Calculations on the gas-phase dissociative electron attachment e⁻ + Mo(C2H4)(CO)2 → Mo(C2H4)(CO)⁻ + CO with r2SCAN-D4//ωB97X-D3(BJ) (remark: not checked against measurements; a ground state's spin is unsure) yield a 0 K thermochemical threshold energy of 1.43 eV.

Calculations on the gas-phase dissociative ionization e⁻ + Hf(vinyl)(OMe)3 → Hf(OMe)3 + C2H3⁺ + 2 e⁻ with PBE0-D3(BJ)//ωB97X-D3(BJ) (remark: not checked against measurements) yield a 0 K thermochemical threshold energy of 12.31 eV.

With r2SCAN-D4//ωB97X-D3(BJ), we obtain for the gas-phase ion-pair formation e⁻ + TaF4(SMe) → TaF3(SMe)⁺ + F⁻ + e⁻ (remark: not checked against measurements) a 0 K thermochemical threshold energy of 9.62 eV.

With B2GP-PLYP-D3(BJ)//ωB97X-D3(BJ), we obtain for the gas-phase dissociative electron attachment e⁻ + AlMe3(OH2) → AlMe3⁻ + H2O (remark: not checked against measurements) a 0 K thermochemical threshold energy of 0.76 eV.

Calculations on the electron-induced dipolar dissociation of gaseous HfOF into O⁻ and HfF⁺ with CCSD(T)//ωB97X-D3(BJ) (remark: not checked against measurements) yield a 0 K thermochemical threshold energy of 13.03 eV.

With B2GP-PLYP-D3(BJ)//ωB97X-D3(BJ), we obtain for the gas-phase ion-pair formation e⁻ + IrF6 → IrF5⁺ + F⁻ + e⁻ (remark: not checked against measurements) a 0 K thermochemical threshold energy of 11.67 eV.

Calculations on the gas-phase electron-impact dissociative ionization HfF3Cl + e⁻ → Cl⁺ + HfF3 + 2e⁻ with B2GP-PLYP-D3(BJ)//ωB97X-D3(BJ) (remark: not checked against measurements) yield a 0 K thermochemical threshold energy of 18.19 eV.

Calculations on the gas-phase dissociative electron attachment e⁻ + SnH2(py) → SnH(py)⁻ + H (py: pyridine) with B2GP-PLYP-D3(BJ)//ωB97X-D3(BJ) (remark: not checked against measurements; a ground state's spin is unsure) yield a 0 K thermochemical threshold energy of 2.05 eV.

Calculations on the gas-phase dissociative electron attachment e⁻ + Zn(OEt)2 → Zn(OEt) + OEt⁻ with PBE0-D3(BJ)//ωB97X-D3(BJ) (remark: not checked against measurements) yield a 0 K thermochemical threshold energy of 1.87 eV.

With PBE0-D3(BJ)//ωB97X-D3(BJ), we obtain for dissociative electron ionisation of an isolated LuBr molecule into Lu⁺, neutral Br and 2 outgoing electrons (remark: not checked against measurements; includes a large, rough spin-orbit shift) a 0 K thermochemical threshold energy of 10.38 eV.

With B2GP-PLYP-D3(BJ)//ωB97X-D3(BJ), we obtain for the gas-phase dissociative ionization e⁻ + GeH3(NCO) → GeH3 + NCO⁺ + 2 e⁻ (remark: not checked against measurements) a 0 K thermochemical threshold energy of 16.02 eV.

With ωB97M-V//ωB97X-D3(BJ), we obtain for the gas-phase dissociative ionization e⁻ + CF2ICF2I → CF2I⁺ + CF2I + 2 e⁻ (parent molecule: tetrafluoro-1,2-diiodoethane) a 0 K thermochemical threshold energy of 11.72 eV.

With CCSD(T)//ωB97X-D3(BJ), we obtain for the gas-phase dissociative ionization e⁻ + ZnMeI → ZnMe + I⁺ + 2 e⁻ (remark: not checked against measurements) a 0 K thermochemical threshold energy of 13.76 eV.

With r2SCAN-D4//ωB97X-D3(BJ), we obtain for H⁻ formation via the gas-phase ion-pair process ZnH + e → H⁻ + Zn⁺ + e (remark: not checked against measurements) a 0 K thermochemical threshold energy of 9.84 eV.

With ωB97M-V//ωB97X-D3(BJ), we obtain for the gas-phase ion-pair formation e⁻ + TeCl(OiPr) → TeCl⁻ + OiPr⁺ (rearranged) + e⁻ (remark: not checked against measurements) a 0 K thermochemical threshold energy of 5.51 eV.

With B2GP-PLYP-D3(BJ)//ωB97X-D3(BJ), we obtain for the gas-phase dissociative ionization e⁻ + W(O)Me → WO⁺ + CH3 + 2 e⁻ (remark: not checked against measurements) a 0 K thermochemical threshold energy of 10.51 eV.

With r2SCAN-D4//ωB97X-D3(BJ), we obtain for the gas-phase dissociative electron attachment e⁻ + OsO2F2 → OsO2F + F⁻ (remark: not checked against measurements) a 0 K thermochemical threshold energy of 0.28 eV.

Calculations on the gas-phase dissociative ionization e⁻ + GaCl3(OMe2) → GaCl2(OMe2)⁺ + Cl + 2 e⁻ with PBE0-D3(BJ)//ωB97X-D3(BJ) (remark: not checked against measurements) yield a 0 K thermochemical threshold energy of 10.96 eV.

Calculations on gas-phase dissociative attachment (e + Mo(C6H6)(CO)3 → CO + Mo(C6H6)(CO)2⁻) with ωB97M-V//ωB97X-D3(BJ) (remark: not checked against measurements) yield a 0 K thermochemical threshold energy of 1.02 eV.

With ωB97M-V//ωB97X-D3(BJ), we obtain for the process e⁻ + Ga(OAc) → Ga⁻ + OAc (DEA, gas phase) (remark: not checked against measurements; an atom's spin-orbit lowering may be too small) a 0 K thermochemical threshold energy of 4.58 eV.

Calculations on the gas-phase dissociative ionization e⁻ + Ta(SiH3)Cl4 → TaCl4⁺ + SiH3 + 2 e⁻ with B2GP-PLYP-D3(BJ)//ωB97X-D3(BJ) (remark: not checked against measurements) yield a 0 K thermochemical threshold energy of 9.07 eV.

Calculations on the gas-phase electron-impact dissociative ionization SiH3F + e⁻ → H⁺ + SiH2F + 2e⁻ with ωB97M-V//ωB97X-D3(BJ) (remark: not checked against measurements) yield a 0 K thermochemical threshold energy of 17.46 eV.

With PBE0-D3(BJ)//ωB97X-D3(BJ), we obtain for the gas-phase ion-pair formation e⁻ + (CF3)2CHOH → CF3CH(O)CF3⁺ (rearranged) + H⁻ + e⁻ (parent molecule: hexafluoroisopropanol) (remark: not checked against measurements) a 0 K thermochemical threshold energy of 12.07 eV.

With r2SCAN-D4//ωB97X-D3(BJ), we obtain for the gas-phase dissociative ionization e⁻ + GeMe3 → GeMe2⁺ + CH3 + 2 e⁻ (remark: not checked against measurements) a 0 K thermochemical threshold energy of 9.78 eV.

With ωB97M-V//ωB97X-D3(BJ), we obtain for the gas-phase dissociative ionization e⁻ + PtCl(CO)2 → PtCl(CO) + CO⁺ + 2 e⁻ (remark: not checked against measurements) a 0 K thermochemical threshold energy of 15.01 eV.

With B2GP-PLYP-D3(BJ)//ωB97X-D3(BJ), we obtain for the gas-phase dissociative ionization e⁻ + SiMe3(NCO) → SiMe3⁺ + NCO + 2 e⁻ (remark: not checked against measurements) a 0 K thermochemical threshold energy of 11.62 eV.

Calculations on the gas-phase ion-pair formation e⁻ + HfCl4(NH3) → HfCl4⁻ + NH3⁺ + e⁻ with CCSD(T)//ωB97X-D3(BJ) (remark: not checked against measurements) yield a 0 K thermochemical threshold energy of 9.97 eV.

Calculations on the gas-phase dissociative ionization e⁻ + CrO2 → CrO⁺ + O + 2 e⁻ with PBE0-D3(BJ)//ωB97X-D3(BJ) (remark: not checked against measurements) yield a 0 K thermochemical threshold energy of 13.17 eV.

With B2GP-PLYP-D3(BJ)//ωB97X-D3(BJ), we obtain for the gas-phase dissociative electron attachment e⁻ + CF3CH2 → CF3CH⁻ + H (parent molecule: 2,2,2-trifluoroethyl radical) (remark: not checked against measurements) a 0 K thermochemical threshold energy of 2.82 eV.

With PBE0-D3(BJ)//ωB97X-D3(BJ), we obtain for the gas-phase EI fragmentation pathway Pt(CO)2(NH3) + e⁻ → [Pt(CO)2]⁺ + NH3 + 2e⁻ (remark: not checked against measurements) a 0 K thermochemical threshold energy of 9.52 eV.

With B2GP-PLYP-D3(BJ)//ωB97X-D3(BJ), we obtain for the dissociative attachment process e + RuF3(NH2) → F + RuF2(NH2)⁻ in the gas phase (remark: not checked against measurements; a ground state's spin is unsure) a 0 K thermochemical threshold energy of 1.41 eV.

Calculations on the gas-phase dissociative ionization e⁻ + GaH2Ph → GaH2 + Ph⁺ + 2 e⁻ with ωB97M-V//ωB97X-D3(BJ) (remark: not checked against measurements) yield a 0 K thermochemical threshold energy of 11.79 eV.